## Ta2Se3 in P2_1/m, #11, (100) plane strained biaxially by -1.2%
r2SCAN meta-GGA results
density of states within about 0.2 eV of the Fermi energy: 0.371 states/eV per atom
strain energy E_s: 2.989 meV/atom
mean in-plane normal stress in the tension-positive convention: -2.133 GPa

## MgTa2Sn in P4/mmm, #123
WC results
density of states within about 0.2 eV of the Fermi energy: 0.414 states/eV per atom
Fermi-surface average of v_F: 4.597 10⁵ m/s

## gray antimony (Sb), (11-20) plane strained biaxially by -1%
PBEsol+SOC results
remark: doubtful: the k-mesh, or the interpolation on it, may be too coarse
density of states within about 0.2 eV of the Fermi energy: 0.078 states/eV per atom

## Pt2CdAl in P4/mmm, #123, at the lattice parameters of Pt2CdZn
DFT (PBEsol) results
density of states within about 0.2 eV of the Fermi energy: 0.331 states/eV per atom
Fermi-surface average of v_F: 6.840 10⁵ m/s
isotropically averaged Drude plasma energy: 6.629 eV
unscreened plasma energy in the basal plane: 6.068 eV
ω_p ∥ c: 7.628 eV
⟨ρλ⟩ (orientational average): 12.67 10⁻¹⁶ Ω m²